{"compound": "bare W(110) slab", "system": "reaction [C5H13O2Si]* + Hf(OtBu)4 → OtBu* + [C5H13O2Si]Hf(OtBu)3* (Hf(OtBu)4 = tetrakis(tert-butoxo)hafnium) at a full inhibitor layer of trimethoxy(propyl)silane (bound by Si(nPr)(OMe)3 → SiC5H13O2* + CH2O* + ½ H2; 2.0 per nm²), 1.48 nm² cell", "method": "rev-vdW-DF2//r2SCAN+rVV10", "remark": "not checked against measurements; from a constrained structure, not a true saddle", "transition-state energy relative to the separated reactants [eV]": 4.66, "barrier height measured from the adsorbed state [eV]": 5.56}
{"compound": "amorphous InGaZnO4 film surface with an areal OH density of 6.9/nm²", "system": "reaction Hf(NMe2)4 → Hf(NMe2)3* + NMe2* (Hf(NMe2)4 = tetrakis(dimethylamido)hafnium), 1.16 nm² cell", "method": "r2SCAN+rVV10", "remark": "this method missed its lab check on barriers; crowded by its periodic images; one patch of a glass that a learned potential made; the saddle may be that of another motion; the slab has a lower form", "transition-state energy relative to the separated reactants [eV]": -1.84}
{"compound": "amorphous Si3N4 with 4.3 NH2 and 4.3 NH per nm²", "system": "reaction N-H* + MoO2Cl2 → N-MoO2Cl* + HCl at a full inhibitor layer of benzotriazole (bound by benzotriazole + NH2* → C6H4N3* + NH3; 3.4 per nm²), 1.16 nm² cell", "method": "HSE06-D3(BJ)//r2SCAN+rVV10", "remark": "not checked against measurements; a higher saddle may lie on the way; an unconfirmed saddle; its edge-sharing tetrahedra may be unusually reactive; one patch of a glass that a learned potential made; the slab has a lower form", "transition-state energy relative to the separated reactants [eV]": 0.87, "barrier height measured from the adsorbed state [eV]": 1.83}
{"compound": "bare Mo(110) slab", "system": "reaction Mo(NMe2)4 → Mo(NMe2)3* + NMe2* (Mo(NMe2)4 = tetrakis(dimethylamido)molybdenum) at a full inhibitor layer of aniline (bound by aniline → C6H6N* + ½ H2; 2.6 per nm²), 1.54 nm² cell", "method": "optB88-vdW//r2SCAN+rVV10", "remark": "not checked against measurements; a structure isn't fully relaxed; from a constrained structure, not a true saddle", "transition-state energy relative to the separated reactants [eV]": 3.32, "barrier height measured from the adsorbed state [eV]": 4.22, "transition-state energy difference between the inhibited and uninhibited surfaces (inhibited − uninhibited, each at its best site) [eV]": 7.15}
{"compound": "amorphous SiO2 film surface with an areal OH density of 4.1/nm²", "system": "reaction Ru(C6H6)(chd) → Ru(C6H6)* + chd (Ru(C6H6)(chd) = (benzene)(1,3-cyclohexadiene)ruthenium) at a full inhibitor layer of bis(dimethylamino)dimethylsilane (bound by SiMe2(NMe2)2 + H* → SiC4H12N* + C2H7N; 2.1 per nm²), 1.45 nm² cell", "method": "rev-vdW-DF2//r2SCAN+rVV10", "remark": "not checked against measurements; from a constrained structure, not a true saddle; includes a rearrangement of the surface; one patch of a glass that a learned potential made; the constraint may raise the top; the products lie above the transition state; the slab has a lower form", "transition-state energy relative to the separated reactants [eV]": 3.04, "transition-state energy difference between the inhibited and uninhibited surfaces (inhibited − uninhibited, each at its best site) [eV]": 2.32}
{"compound": "HfO2 in the amorphous state", "system": "reaction Hf-O + NH3 → Hf-NH2 + H-O of one molecule with one Hf-O bond, at one 2.2 Å bond picked as typical, with the attacked Hf bonded to 6 O, and the leaving O to 4 Hf at angles of 99°, 102° and 105° to the bond", "method": "r2SCAN on r2SCAN+rVV10 geometries", "remark": "barely checked against measurements; a learned potential made the glass; other bonds change too; probably about 0.2 eV too low, to judge by coupled cluster on molecules; the search is unsure in glasses with a metal; the attacked bond doesn't fully break", "barrier height ΔE‡ relative to the infinitely separated molecule and glass [eV]": 2.88}
{"compound": "amorphous Al2O3 film surface with an areal OH density of 7.2/nm²", "system": "reaction O-[C3H9Si]* + GaCl3 → O-GaCl2* + [C3H9Si]Cl at a full inhibitor layer of (dimethylamino)trimethylsilane (bound by SiMe3(NMe2) + H* → SiC3H9* + C2H7N; 2.7 per nm²), less one molecule per cell,, 1.11 nm² cell", "method": "HSE06-D3(BJ)//r2SCAN+rVV10", "remark": "not checked against measurements; one patch of a glass that a learned potential made; the slab has a lower form", "transition-state energy relative to the separated reactants [eV]": -0.20, "barrier height measured from the adsorbed state [eV]": 2.07, "adsorbed-product state energy with respect to the isolated reactants [eV]": -0.47, "energy of the separated products relative to the separated reactants [eV]": -0.14}
{"compound": "bare Cu(111)", "system": "reaction Ta(NMe2)5 → C10H29N5Ta* + H* (by C-H scission; Ta(NMe2)5 = pentakis(dimethylamido)tantalum) at a full inhibitor layer of acetylacetone (enol) (bound by Hacac → C5H7O2* + ½ H2; 2.7 per nm²), less one molecule per cell,, 1.48 nm² cell", "method": "optB88-vdW//r2SCAN+rVV10", "remark": "not checked against measurements; an unconfirmed saddle; the inhibitors move aside, over an unknown barrier", "transition-state energy relative to the separated reactants [eV]": -0.55, "barrier height measured from the adsorbed state [eV]": 0.65, "transition-state energy difference between the inhibited and uninhibited surfaces (inhibited − uninhibited, each at its best site) [eV]": 0.03}
{"compound": "bare Ru(0001) slab", "system": "reaction [C4H7O]* + Ru(dmbd)(CO)3 → [C4H7O]Ru(dmbd)(CO)2* + CO (Ru(dmbd)(CO)3 = tricarbonyl(2,3-dimethylbutadiene)ruthenium) at a full inhibitor layer of butanal (bound by butanal → C4H7O* + ½ H2; 3.8 per nm²), 1.57 nm² cell", "method": "optB88-vdW//r2SCAN+rVV10", "remark": "not checked against measurements; from a constrained structure, not a true saddle; the constraint may raise the top; the products lie above the transition state", "transition-state energy relative to the separated reactants [eV]": 1.57}
{"compound": "clean TiN(100) surface", "system": "reaction [C2H5O]* + Ru(tmm)(CO)3 → [C2H5O]Ru(tmm)(CO)2* + CO (Ru(tmm)(CO)3 = tricarbonyl(trimethylenemethane)ruthenium) at a full inhibitor layer of ethanol (bound by EtOH → C2H5O* + ½ H2; 6.7 per nm²), 1.78 nm² cell", "method": "rev-vdW-DF2//r2SCAN+rVV10", "remark": "not checked against measurements; from a constrained structure, not a true saddle", "transition-state energy relative to the separated reactants [eV]": 5.28}
{"compound": "amorphous Si2N2O surface model with NH2, OH and NH groups at respective areal densities of 1.7, 3.4 and 3.4 nm⁻²", "system": "reaction MoF6 → MoF5* + F* (opening one of the surface's Si-N bonds), 1.18 nm² cell", "method": "rev-vdW-DF2//r2SCAN+rVV10", "remark": "r2SCAN+rVV10 missed its lab check on barriers; a higher saddle may lie on the way; its edge-sharing tetrahedra may be unusually reactive; one patch of a glass that a learned potential made; the slab has a lower form", "transition-state energy relative to the separated reactants [eV]": 0.50}